Computed values

Q: What does DFT (r2SCAN) give for neutral Si on the W site (Si_W) (3-fold site) in Ti2WC2Si [P3m1, #156] (48-atom cell, chemical potentials of the pure elements)?
A: The energy of formation is 1.73 eV.

Task: estimate the SevenNet-0 (machine-learned potential) result for a neutral Al monovacancy (V_Al) in AlAu2Sr2 [C2/m, #12] (30-atom cell, chemical potentials of the pure elements).
Answer: energy of formation 0.72 eV